First-principles data

## MoSi3C4 [Cm], -3% uniaxial strain along [001], other dimensions held
GGA-PBE results
remark: doubtful: the average over energy may be far from the value at the Fermi level itself, and can even change the other way
near-Fermi-level density of states (DOS, window half-width ≈ 0.4 eV): 0.237 states/eV per atom